First-principles data

Calculations on the GaLiSi2O6 clinopyroxene (001) surface [C2/c, No. 15] (9.9 Å thick layer) with MVS yield a CBM depth below vacuum of 3.33 eV. Calculations on the ordered Mg0.5Cd0.5S (100) surface [Pna2_1, No. 33] (10.6 Å thick layer) with HSEsol yield a CBM depth below vacuum of 3.66 eV. Calculations on the SnAg2STe2 (100) surface [Cmc2_1, No. 36] (19.9 Å thick layer) with r2SCAN+D3(BJ) yield a CBM depth below vacuum of 4.59 eV. Calculations on the ordered Cd0.75Hg0.25Se (010) surface [Pmn2_1, No. 31] (14.9 Å thick layer) with LDA yield a CBM depth below vacuum of 4.97 eV. Calculations on a (11-20) film of AcNaTe2 (~9 Å thick ({110} of the parent cubic lattice)) with GGA-PBEsol yield a CBM depth below vacuum of 2.86 eV. Calculations on the high-temperature WLa2O6 (010) surface (8.8 Å thick layer) with HSE yield a CBM depth below vacuum of 2.69 eV. With optB86b-vdW, we obtain for a sheet of Th2S2SeH2 [R-3m, No. 166] (2-layer slab) a CBM depth below vacuum of 4.64 eV. Calculations on the ordered CdS0.2Se0.8 (100) surface [I-4m2, No. 119] (8.5 Å thick layer) with optB86b-vdW yield a CBM depth below vacuum of 4.52 eV. Calculations on the Ge3O4 (010) surface [Pbam, No. 55] (16.7 Å thick layer) with LDA yield a CBM depth below vacuum of 4.14 eV. Calculations on a sheet of SnTiHfS6 with SG4 (remark: doubtful) yield a CBM depth below vacuum of 5.74 eV. With mBEEF, we obtain for the MgK2GeS4 (100) surface [I-42m, No. 121] (7.6 Å thick layer) a CBM depth below vacuum of 3.10 eV. Calculations on a sheet of Ti2ZrHfS8 [C2/m, No. 12] (2-layer slab) with HSE06+D3 yield a CBM depth below vacuum of 5.45 eV. Calculations on the (010) surface of K2AgAuS2 [C2/m] (9.5 Å film) with HISS yield a CBM depth below vacuum of 1.95 eV. With HSE12s, we obtain for the scheelite-type VLuO4 (101) surface [I4_1/a, No. 88] (4.5 Å thick layer) a CBM depth below vacuum of 2.88 eV. With r²SCAN, we obtain for the Hg2Cd3S4Te (010) surface [Imm2, No. 44] (8.5 Å thick layer) a CBM depth below vacuum of 4.40 eV. Calculations on the (010) surface of CdGePAs [Cc] (16.5 Å film) with HSE yield a CBM depth below vacuum of 4.20 eV. With HISS, we obtain for a neutral Al vacancy in a sheet of CoAlCl6 (32-atom cell) (remark: doubtful: the cells may be in different spin or electronic states, so their differences needn't come from the stated change) a CBM depth below vacuum of 7.50 eV. Calculations on a sheet of AlCuTe2 with r2SCAN+D3(BJ) yield a CBM depth below vacuum of 3.22 eV. Calculations on a sheet of SnGeSTe [Pm, No. 6] (2-layer slab) with rVV10 (remark: doubtful) yield a CBM depth below vacuum of 4.85 eV. With r²SCAN, we obtain for the AgKCsSb (110) surface [Ama2, No. 40] (12.8 Å thick layer) a CBM depth below vacuum of 2.64 eV. With r2SCAN+rVV10, we obtain for the (010) surface of CaLaCuTe3 [P21/m] (8.6 Å film) a CBM depth below vacuum of 3.21 eV. With HSE, we obtain for the (101) surface of La2Y4Sn3O2 [I4/mmm] (9.1 Å film) a CBM depth below vacuum of 2.58 eV. Calculations on the ordered In0.5Ga0.5As (100) surface [P-4m2, No. 115] (14.5 Å thick layer) with r²SCAN yield a CBM depth below vacuum of 4.14 eV. Calculations on a sheet of PdSnSe4 [P2/m] (3 layers) with LDA yield a CBM depth below vacuum of 5.38 eV. Calculations on the Cu2GeSe3 (110) surface [Cmc2_1, No. 36] (11.7 Å thick layer) with r2SCAN+D3(BJ)-ATM yield a CBM depth below vacuum of 4.33 eV. Calculations on a S substitutional on Te (STe) (next to 3 Sb) in a sheet of ScSbSe2Te (substitution level 1/6) with AM05 (remark: doubtful) yield a CBM depth below vacuum of 3.89 eV. Calculations on the (100) surface of Cd4HgSe5 [I-4m2] (6.5 Å film) with r²SCAN yield a CBM depth below vacuum of 4.20 eV. With GGA-PBEsol, we obtain for the (11-20) surface of Lu2O2Se [P63/mmc] (3.7 Å film) a CBM depth below vacuum of 3.33 eV. Calculations on the AgEuSeF (101) surface [P4/nmm, No. 129] (11.1 Å thick layer) with HISS (remark: doubtful) yield a CBM depth below vacuum of 3.59 eV. With GGA-PBEsol, we obtain for the (001) surface of α-CsReO4 [I41/amd] (11.0 Å film) a CBM depth below vacuum of 3.37 eV. Calculations on a (100) film of Zn2Ge3O8 (about 10 Å thick, orientation given in the ordered crystal's axes, with cadmium in place of the outermost zinc) with vdW-DF3-opt2 yield a CBM depth below vacuum of 3.54 eV. Calculations on a sheet of MnCa2Br6 with r²SCAN yield a CBM depth below vacuum of 3.65 eV.